Calculated properties

HSE06-D3(BJ)//r²SCAN+rVV10 gives the etch step (*O)2Si(OH)2 + H2O(g) + H2O(g) → (*O)Si(OH)3 + *OH + H2O(g) (H2O breaking the Si-O back bond, with a second H2O as the proton's relay; once the site has reacted with 1 H2O) on α-quartz SiO2(10-10) with 7.6 vicinal silanols per nm² (1.31 nm² cell) (remark: not checked against measurements; a better way to the gas may need less) a desorption energy of the gas-phase product of 0.45 eV.